Calculated properties

Os1 Sb2 Zr6 (P$\bar{6}$2m, no. 189)
functional: DFT (r2SCAN)
phonon-limited resistivity at 300 K: 150.9 μΩ cm

Ga1 Re1 V6 (Pm$\bar{3}$, no. 200)
functional: DFT (r2SCAN)
phonon-limited resistivity at 300 K: 47.2 μΩ cm

Ni2TaAl (Fm-3m)
functional: DFT (r2SCAN)
phonon-limited resistivity at 300 K: 63.1 μΩ cm

TiSiTe (P4/nmm)
functional: DFT (r2SCAN)
phonon-limited resistivity at 300 K: 17.5 μΩ cm

Ag2 Ca1 Ge2 (I4/mmm, no. 139)
functional: DFT (r2SCAN)
phonon-limited resistivity at 300 K: 11.6 μΩ cm

Li1 N1 (Immm, no. 71)
functional: DFT-PBEsol
phonon-limited resistivity at 300 K: 21.6 μΩ cm

Pb1 S2 Ta1 (P6$_{3}$/mmc, no. 194)
functional: DFT-PBEsol
phonon-limited resistivity at 300 K: 18.4 μΩ cm

H4 Pt1 Sr2 (I4/mmm, no. 139)
functional: DFT-PBEsol
phonon-limited resistivity at 300 K: 30.5 μΩ cm

In4 Pd3 (P4/mmm, no. 123)
functional: DFT-PBEsol
phonon-limited resistivity at 300 K: 12.7 μΩ cm

Mo1 S2 Se2 Ta1 (P$\bar{6}$m2, no. 187)
functional: DFT-PBEsol
phonon-limited resistivity at 300 K: 176.9 μΩ cm

Ni2 P2 Rb1 (I4/mmm, no. 139)
functional: DFT (r2SCAN)
phonon-limited resistivity at 300 K: 28.6 μΩ cm

cubic CuIr$_{2}$S$_{4}$
functional: DFT (r2SCAN)
phonon-limited resistivity at 300 K: 144.4 μΩ cm

NiAs-type NiPo
functional: DFT (r2SCAN)
phonon-limited resistivity at 300 K: 12.8 μΩ cm

Ba1 In4 (I4/mmm, no. 139)
functional: DFT-PBEsol
phonon-limited resistivity at 300 K: 27.2 μΩ cm

hexagonal NbB$_{2}$
functional: DFT (r2SCAN)
phonon-limited resistivity at 300 K: 10.0 μΩ cm
expt.: resistivity 12 μΩ cm (C32, hexagonal)

Al2 Ni1 (Fm$\bar{3}$m, no. 225)
functional: DFT (r2SCAN)
phonon-limited resistivity at 300 K: 5.5 μΩ cm